PBE0-D3(BJ)//ωB97X-D3(BJ) gives the gas-phase oxidative addition TaHCp2 + CH3OH → TaH2(CH3O)Cp2 (remark: the same calculation in ωB97M-V missed its lab check on activation energies; strong spin-orbit coupling is left out) an activation enthalpy at 298 K (from separated reactants, singlet path) of -3.8 kJ/mol.
r2SCAN+rVV10 predicts that free-standing 2H-WS2 monolayer with P at the W site (remark: not checked against measurements) has a formation energy when neutral (from black P and bcc W) of 5.33 eV.
RPBE//r2SCAN+rVV10 gives the ligand transfer F* + AlCl(CH3)2 → CH3* + AlFCl(CH3), which hands CH3 to a top Al atom (originally bonded to 3 O and 3 F; already with 1 CH3 in place of as many F) on fluorinated α-Al2O3 (0001) surface with an F coverage of 15.3 nm⁻² (periodic surface cell, 1.37 nm² in area) (remark: not checked against measurements; a surface atom is also pulled from its site; other bonds change too; the product has a lower form) a reaction energy (from the separated reactants to the separated products) of 0.82 eV and a desorption energy of the gaseous product of 0.41 eV.
PBEsol on HSE06 geometries predicts that Ni in an interstitial position adjacent to substitutional Zn in Si (charge 0, spin 1, about C3v symmetry, nucleus: Si with 4 Si at 2.35 to 2.37 Å, 4.3 Å from the atom with the most spin, mean of 6 alike) (remark: the ground state is unsure; the isotropic part lacks core polarization) has an isotropic ²⁹Si hyperfine coupling a of -3.62 MHz and an axial ²⁹Si hyperfine coupling b (A∥ = a + 2b) of -1.41 MHz.
CCSD(T) with measured sublimation enthalpies predicts that the reaction Ir(cod)Cp(g) + 67/2 N2O(g) → Ir(s) + 12 CO2(g) + CO(g) + 67/2 N2(g) + 17/2 H2O(g) (cod: 1,5-cyclooctadiene) has a reaction enthalpy at 298 K of -103.31 eV.
ωB97X-D3(BJ) gives the gas-phase proton-transfer reaction WCl6 + CH3SH → W(CH3S)Cl5 + HCl a W-Cl distance (reacting bond in the first reactant) of 2.27 Å, a W-Cl Mayer bond order (reacting bond in the first reactant) of 1.17, a Hirshfeld charge on the W in the first reactant of 0.57 e, a H-S distance (reacting bond in the second reactant) of 1.34 Å and a H-S Mayer bond order (reacting bond in the second reactant) of 0.98.
LAK on r2SCAN geometries gives an O atom (bonded to 1 In and 2 Ga at 1.83 to 2.08 Å) in amorphous In-Ga-Zn oxide (In:Ga:Zn = 1:2:1) (defect-free, quenched sample 6) (remark: such values missed their lab check; a learned potential made the glass) a quadrupole coupling C_Q of ¹⁷O of 4.48 MHz.
r2SCAN gives an ordered alloy with Si substituting for 1 of 8 Ti atoms in TiN (Fm-3m, #225) (neutral Ti7SiN8 cell of symmetry Fm-3m, in tension along [100], other stresses relaxed) a volume change (at 1% tensile strain) of 0.6 %, a volume change (at 2.5% tensile strain) of 1.6 %, a volume change (at 5% tensile strain) of 3.3 %, a volume change (at 7.5% tensile strain) of 5.0 %, a volume change (at 10% tensile strain) of 6.8 % and a volume change (at 12.5% tensile strain) of 8.5 %.